Computed values

HSE06+D3(BJ) predicts that a Pb_{Ga} center (site 4 of 4) in ordered GaSe0.25S0.75 in P-6m2, No. 187 (substitution level 1/24) has a calculated HOMO-LUMO energy gap ΔEHL of 0.419 eV, a total spin moment ms of the cell of 1 μ_B and a largest atomic spin magnetic moment of 0.130 μ_B.

rVV10 gives a Va_{V}× center in VTe2H in R3m, No. 160 (supercell of 28 atoms) a calculated HOMO-LUMO energy gap ΔEHL of 0.000 eV.

LDA gives a Se_{Si} center in tetragonal silicon(IV) sulfide (substitution level 1/8) a calculated HOMO-LUMO energy gap ΔEHL of 0.549 eV.

HSE06 gives an O_{F} center (2-fold site) in Zn2SiF8 in C2/m, No. 12 (substitution level 1/24) a calculated HOMO-LUMO energy gap ΔEHL of 3.510 eV, a total spin moment ms of the cell of 1 μ_B and a largest atomic spin magnetic moment of 0.747 μ_B.

HSEsol gives a Cl_{O} center in IrSr4O6 in R-3c, No. 167 (8.33% Cl doping) (remark: doubtful: the cells may differ in a second way, such as a distortion that only some of them made, so their differences needn't come from the stated change) a calculated HOMO-LUMO energy gap ΔEHL of 1.267 eV.

r²SCAN gives a Si_{P} center (next to 4 Ga) in Al2Ga4N3P3 in P2, No. 3 (substitution level 1/6) a calculated HOMO-LUMO energy gap ΔEHL of 0.000 eV.

vdW-DF3-opt1 predicts that a Vac_{Ge}× center (next to 1 Si and 3 Sn) in Si7Ge2Sn5 in Cm, No. 8 (supercell of 42 atoms) has a calculated HOMO-LUMO energy gap ΔEHL of 0.000 eV.

GGA-PBEsol gives a Br_{S} center in HgCd4STe4 in R3m, No. 160 (substitution level 1/4) a calculated HOMO-LUMO energy gap ΔEHL of 0.000 eV.

r²SCAN gives a Zn_{Mn} center in MnSr3N3 in Cmcm, No. 63 (substitution level 1/4) a calculated HOMO-LUMO energy gap ΔEHL of 0.035 eV.

GGA-PBEsol gives Bi substituting for Hg in Cu2HgSiSTe3 in Cm (1 in 4) a calculated HOMO-LUMO energy gap ΔEHL of 0.000 eV.

DD-RSH-CAM gives As substituting for O in Sr2CoNbO6 in Fm-3m (1 in 24) a calculated HOMO-LUMO energy gap ΔEHL of 2.071 eV, a total spin moment ms of the cell of 13 μ_B and a largest atomic spin magnetic moment of 3.459 μ_B.

DD-RSH-CAM predicts that an As_{C} center in BaCF in C2/m, No. 12 (substitution level 1/8) has a calculated HOMO-LUMO energy gap ΔEHL of 2.296 eV, a total spin moment ms of the cell of 1 μ_B and a largest atomic spin magnetic moment of 0.327 μ_B.

r²SCAN+rVV10 predicts that ordered Sn0.25Si0.25Ge0.5 in Pmc21, No. 26 has a calculated HOMO-LUMO energy gap ΔEHL of 0.091 eV.

GGA-PBEsol predicts that a neutral Ne interstitial in BaCrSeO6 in C2 (27-atom cell) has a calculated HOMO-LUMO energy gap ΔEHL of 0.086 eV.

r²SCAN gives a Vac_{Ga}× center (site 5 of 6) in Ga6InAs5Sb2 in Imm2, No. 44 (supercell of 28 atoms) a calculated HOMO-LUMO energy gap ΔEHL of 0.000 eV.

N12-SX gives a Zn_{P}× center (4-fold site) in Zn2Cu2Ca3P4 in P-3m1, No. 164 (supercell of 44 atoms) a calculated HOMO-LUMO energy gap ΔEHL of 0.000 eV.